Calculated properties

gaseous Co(vtms)(CO)2(NO)⁺, doublet, cation of: dicarbonyl(nitrosyl)(vinyltrimethylsilane)cobalt by ωB97X-D3(BJ) => Hirshfeld charge on the Co atom 0.18 e, Hirshfeld charge on the vinyltrimethylsilane ligand 0.32 e, least positive Hirshfeld charge on one carbonyl ligand 0.17 e, most positive Hirshfeld charge on one carbonyl ligand 0.18 e, Hirshfeld charge on the nitrosyl ligand 0.16 e, Hirshfeld spin population on the Co atom 1.73